Calculated properties

1. ZnIn2SnSb4 (I-42m): DFT-PBEsol formation energy -0.04 eV atom⁻¹
2. cubic platinum boride Pt$_2$B (No. 225): MS-B86bl formation energy -0.26 eV atom⁻¹
3. MgHg2Zn3S6 (Cm): DFT-r2SCAN formation energy -0.84 eV atom⁻¹
4. Sc2MnNiAu8 (I4/mmm): AM05 (remark: doubtful: it includes the strain energy of another functional's geometry) formation energy -0.34 eV atom⁻¹
5. rhombohedral titanium niobium carbide TiNbC$_2$ (No. 160): RPA@r2SCAN formation energy -0.58 eV atom⁻¹
6. tetragonal Ca$_5$Se$_4$Te (No. 87): DFT-r2SCAN formation energy -2.23 eV atom⁻¹
7. cubic SrTeF$_6$ (No. 225): DFT-r2SCAN formation energy -2.92 eV atom⁻¹
8. trigonal MoTiS$_2$Te$_2$ (No. 156): rVV10 formation energy -0.72 eV atom⁻¹
9. tetragonal intermetallic TiTaCd$_2$ (No. 123): DFT-r2SCAN formation energy 0.11 eV atom⁻¹
10. orthorhombic cesium rubidium iodide CsRb$_4$I$_5$ (No. 71): DFT (LDA) formation energy -1.83 eV atom⁻¹
11. In4Ga2P3As3 (P3m1): r2SCAN+rVV10 (remark: doubtful: it includes the strain energy of another functional's geometry) formation energy -0.36 eV atom⁻¹
12. trigonal Hg$_2$Mn$_2$SeTe$_3$ (No. 156): DFT-PBEsol (remark: not the ground state) formation energy -0.01 eV atom⁻¹
13. TiCuAg (P63/mmc): MS1 formation energy -0.05 eV atom⁻¹
14. Fr2AgAu5S4 (P-1): DFT-HSE06 (remark: doubtful: it includes the strain energy of another functional's geometry) formation energy -0.53 eV atom⁻¹
15. orthorhombic lanthanum scandium indium nitride LaScIn$_2$N$_4$ (No. 65): DFT-r2SCAN formation energy -0.78 eV atom⁻¹
16. TiVMoPt (F-43m): DFT-PBEsol formation energy -0.45 eV atom⁻¹
17. tetragonal InSb$_2$O$_4$Br (No. 123): MACE-MPA-0 (machine-learned potential) formation energy -1.48 eV atom⁻¹
18. orthorhombic titanium tantalum germanide TiTaGe$_2$ (No. 47): r2SCAN+SOC formation energy -0.28 eV atom⁻¹
19. tetragonal intermetallic Pd$_2$Ag$_2$Al (No. 139): DFT-HSE06 formation energy -0.60 eV atom⁻¹
20. orthorhombic strontium thorium sulfide Sr$_2$ThS$_4$ (No. 65): DFT-r2SCAN formation energy -2.38 eV atom⁻¹
21. monoclinic Sn$_5$C$_2$Ge$_3$ (No. 8): DFT-r2SCAN formation energy 0.45 eV atom⁻¹
22. rhombohedral indium gallium aluminum oxide InGa$_2$AlO$_6$ (No. 148): RPA@r2SCAN formation energy -2.28 eV atom⁻¹
23. MgCu2SiTe4 (#121): DFT-HSE06 formation energy -0.41 eV atom⁻¹
24. rhombohedral Ga$_2$Al$_4$Sb$_5$As (No. 146): DFT (LDA) formation energy -0.19 eV atom⁻¹